Simulation summary

| crystal | symmetry | functional | volume per atom [A^3/atom] |
|---|---|---|---|
| AlGa2H18La3 | P-3, No. 147 | DFT (r2SCAN) | 9.7 |
| FLaO3Ti | Cmc21, No. 36 | DFT (r2SCAN) | 12.8 |
| BeSiTh | P4/nmm, No. 129 | r²SCAN+rVV10 | 18.7 |
| Sc2TcZn3 | R-3m, No. 166 | DFT (r2SCAN) | 16.4 |